The reaction O-SiMe3* + Ti(OiPr)4 → O-Ti(OiPr)3* + SiMe3(OiPr) (inhibitor's displacement; following O-H* + SiMe3(NMe2) → O-SiMe3* + HNMe2; the grafted Si is bonded to one O of the surface) on α-cristobalite SiO2(101) with 4.9 Q3 silanols (single Si-OH) per nm² (1.63 nm² cell) was studied in rev-vdW-DF2//r2SCAN+rVV10 (remark: not checked against measurements), where its adsorption energy prior to reaction, negative for binding equals -1.35 eV, its reaction energy from separated reactants to separated products equals -0.43 eV, its energy of the separated products relative to the separated reactants, at the best site found equals -0.63 eV, its energy change from separated reactants to products still adsorbed on the surface equals -0.68 eV and its energy needed to release the adsorbed product into the gas phase equals 0.25 eV. The etch step (*Ge)GeH(OH)2 + HF(g) → *GeH + GeHF(OH)2(g) (HF breaking the last Ge-Ge back bond) on hydrogen-terminated germanium (111) with one Ge-H bond per top-layer atom (1.25 nm² cell) was studied in RPBE//r2SCAN+rVV10 (remark: not checked against measurements), where its pre-reaction adsorption energy (negative = favorable) equals -0.25 eV, its reaction energy from separated reactants to separated products equals -0.39 eV, its relative energy of the adsorbed product state (separated reactants = 0) equals -0.10 eV and its energy required to desorb the volatile reaction product equals -0.29 eV. The etch step (*Si)(*SiH)2SiH + I(g) → (*Si)(*SiH)2Si• + HI(g) (I• taking H) on hydrogen-terminated silicon (110) with one Si-H bond per top-layer atom (1.25 nm² cell) was studied in HSE06-D3(BJ)//r2SCAN+rVV10 with a CCSD(T) cluster correction (remark: not checked against measurements; without the halogen atom's spin-orbit coupling), where its pre-reaction adsorption energy (negative = favorable) equals -0.30 eV and its reaction energy from separated reactants to separated products equals 0.17 eV.